## the gas-phase oxidative addition MoBr4 + CH4 → MoH(CH3)Br4
transition-state theory with Eckart tunneling on CCSD(T)//ωB97X-D3(BJ) results
remark: the same calculation in ωB97M-V missed its lab check on rates; needs a change of spin, so may be far slower; may be far slower at low pressure; its basis overbinds saddles with such heavy atoms, so the barrier is probably too low
base-10 logarithm of the bimolecular rate constant in cm³ molecule⁻¹ s⁻¹ for the singlet path at 100 °C in the high-pressure limit: -40.3
base-10 logarithm of the bimolecular rate constant in cm³ molecule⁻¹ s⁻¹ for the singlet path at 200 °C in the high-pressure limit: -34.5
base-10 logarithm of the bimolecular rate constant in cm³ molecule⁻¹ s⁻¹ for the singlet path at 300 °C in the high-pressure limit: -30.6
base-10 logarithm of the bimolecular rate constant in cm³ molecule⁻¹ s⁻¹ for the singlet path at 400 °C in the high-pressure limit: -27.8

## low-density a-InGaZnO4 model with ρ = 4.75 g·cm⁻³, Zn atom (bonded to 3 O; to 4 O without the defect; 3.16 Å from the defect) at an O vacancy holding two H (charge 0; as two H on metals; the missing O was bonded to 1 In and 3 Zn; nearest metals Zn at 1.8 Å, In at 1.9 Å, Zn at 2.0 Å, Zn at 3.2 Å and Zn at 3.2 Å)
r²SCAN results
remark: not checked against measurements; a learned potential made the glass; includes a lasting rearrangement of the glass; with the core hole its sign may differ
Zn 1s binding energy shift without final-state effects, relative to the Zn average in the defect-free film: 0.97 eV
ΔE_B(Zn 1s, initial state) with respect to the same site in the defect-free cell: 0.34 eV

## am-HfO2 with 6.7 F per nm² of surface, ligand transfer F* + AlCl3 → Cl* + AlFCl2, which hands Cl to a top Hf atom (originally bonded to 5 F and 1 O), 1.19 nm² supercell
RPBE//r²SCAN+rVV10 results
remark: not checked against measurements; one patch of a glass that a learned potential made; the surface is metastable, as it has a lower form
adsorption energy before reaction (negative if bound): -0.60 eV
net reaction energy including product desorption, relative to the separated reactants: 0.08 eV
reaction energy from the separated reactants to the adsorbed products, before desorption: -0.83 eV
desorption energy of the product molecule: 0.92 eV

## amorphous multicomponent oxide with In, Ga and Zn cations in a mole ratio of 1:4:1, O atom (bonded to 3 Ga; 2.85 Å from the defect) at an O vacancy (charge 0; the missing O was bonded to 2 Ga and 1 Zn; nearest metals Zn at 1.3 Å, Ga at 1.5 Å, Ga at 2.9 Å, Ga at 3.2 Å and Ga at 3.3 Å)
HSE06 on r²SCAN geometries results
remark: such values missed their lab check; a learned potential made the glass
nuclear quadrupole coupling constant C_Q of ¹⁷O: 6.10 MHz